First-principles data

According to RPBE+D3, Ag7InO4 (C2/m) (remark: doubtful: it includes the strain energy of another functional's geometry) has a heat of formation of -0.1 eV atom⁻¹. According to PET-MAD-S 1.6 (machine-learned potential), Pb2S6SnTi (Fm-3m) (remark: doubtful: it includes the strain energy of another functional's geometry) has a heat of formation of -0.6 eV atom⁻¹. At the revPBE level, C2TaW (P4/mmm) shows a heat of formation of -0.2 eV atom⁻¹. At the PBE+U level, Li2Mn3O8Sb (P31c) shows a heat of formation of -2.1 eV atom⁻¹. In the lab, SiC (F-43m) shows a formation enthalpy of -62.7 kJ/mol, or -0.325 eV/atom (3C, 298 K). At the PBE+D3(BJ) level, 3C-SiC (F-43m) shows a heat of formation of -0.3 eV atom⁻¹. At the DFT (r2SCAN) level, CaCo2O4 (Fd-3m) shows a heat of formation of -1.8 eV atom⁻¹. At the WC level, ordered Sn0.1Ge0.9 (R3m) shows a heat of formation of 0.0 eV atom⁻¹. According to DFT (r2SCAN), As2SrV (P21/c) has a heat of formation of -0.8 eV atom⁻¹. According to SCAN, Co3MoRh3Ti (P4mm) (remark: doubtful: it includes the strain energy of another functional's geometry) has a heat of formation of -0.3 eV atom⁻¹. According to DFT-PBE, ordered In0.5Ga0.25Al0.25P (Cm) has a heat of formation of -0.4 eV atom⁻¹. According to MACE-MPA-0 (machine-learned potential), Ba2SnRuO6 (C2/m) has a heat of formation of -2.0 eV atom⁻¹. At the PBE+D3(BJ) level, ordered In0.75Ga0.25Se (P3m1) shows a heat of formation of -0.5 eV atom⁻¹. According to DFT-PBEsol, Cu5O7Zn2 (C2/m) has a heat of formation of -0.7 eV atom⁻¹. At the DFT-PBE level, CaGaPtZn (R3m) shows a heat of formation of -0.6 eV atom⁻¹. At the r2SCAN+rVV10 level, O8SiSn2W (R3m) (remark: doubtful: it includes the strain energy of another functional's geometry) shows a heat of formation of -1.9 eV atom⁻¹. According to DFT-PBEsol, Ca6PSbCl6 (P4/mmm) has a heat of formation of -2.0 eV atom⁻¹. At the TPSS level, cubic Br3PbRb shows a heat of formation of -1.4 eV atom⁻¹. According to DFT-PBE, C2Dy3Ni9V4 (P6/mmm) has a heat of formation of -0.1 eV atom⁻¹. At the LAK level, HfNbSi4Ti2 (Pmmm) (remark: doubtful: it includes the strain energy of another functional's geometry) shows a heat of formation of -0.4 eV atom⁻¹. At the DFT-PBE level, Ga2NSb (P3m1) shows a heat of formation of -0.1 eV atom⁻¹. According to PET-OMat-S (machine-learned potential), CuIr (Pm-3m) has a heat of formation of 0.3 eV atom⁻¹. At the DFT-PBEsol level, Pt7PdGeSi7 (Pm) shows a heat of formation of -0.7 eV atom⁻¹. At the DFT-PBEsol level, Co3IrSi4 (R3) shows a heat of formation of -0.7 eV atom⁻¹. At the DFT-PBE level, CaLiAs (P-62m) shows a heat of formation of -1.1 eV atom⁻¹. At the DFT (r2SCAN) level, CdO6Rb2Se2 (R-3m) (remark: doubtful: it includes the strain energy of another functional's geometry) shows a heat of formation of -1.4 eV atom⁻¹. According to rVV10, BaO2Sn (Cmc21) has a heat of formation of -2.1 eV atom⁻¹. At the DFT-PBE level, La2MoO6 (I-42m) shows a heat of formation of -2.9 eV atom⁻¹. At the SevenNet-0 (machine-learned potential) level, ScPb2TaO6 (Pmm2) shows a heat of formation of -2.4 eV atom⁻¹. According to rev-vdW-DF2, Ta6AlGeC4 (P-6m2) (remark: doubtful: it includes the strain energy of another functional's geometry) has a heat of formation of -0.6 eV atom⁻¹. According to MACE-MPA-0 (machine-learned potential), HfSi2 (P6/mmm) has a heat of formation of -0.2 eV atom⁻¹. At the DFT-PBEsol level, ordered Y3Sc0.5In0.5N4 (R-3m) shows a heat of formation of -1.6 eV atom⁻¹. According to DFT-PBE, NaLiTa2O6 (R3) (remark: doubtful: it includes the strain energy of another functional's geometry) has a heat of formation of -2.6 eV atom⁻¹.